With r2SCAN, we obtain for orthorhombic HfLa2Se5 (space group Pnma) a bulk elastic modulus of 69 GPa.
With r2SCAN, we obtain for SrLaSi4 (space group I-4m2) a bulk elastic modulus of 70 GPa.
With r2SCAN, we obtain for MnFeP2 (space group Pmc21) a bulk elastic modulus of 148 GPa.
With r2SCAN, we obtain for monoclinic ordered TiRhSb0.5As0.5 (space group Pm) a bulk elastic modulus of 161 GPa.
With r2SCAN, we obtain for La2TiRh4P3 (space group P-4m2) a bulk elastic modulus of 157 GPa.
With r2SCAN, we obtain for cubic Fe4InTa (space group F-43m) a bulk elastic modulus of 168 GPa.
With r2SCAN+rVV10, we obtain for tetragonal ordered Zr0.5Ti0.5GeTe (space group P4mm) a bulk elastic modulus of 50 GPa.
With r2SCAN, we obtain for MgAg4Sn (space group C2/m) a bulk elastic modulus of 82 GPa.
With r2SCAN, we obtain for Fe7Al4Ge6 (space group Im-3m) a bulk elastic modulus of 137 GPa.
Calculations on MnPd8Zn2 (space group C2/m) with r2SCAN yield a bulk elastic modulus of 164 GPa.
Calculations on PdCr6S8 (space group R-3) with r2SCAN yield a bulk elastic modulus of 52 GPa.
Calculations on orthorhombic In2PtTi (space group Cmcm) with r2SCAN yield a bulk elastic modulus of 98 GPa.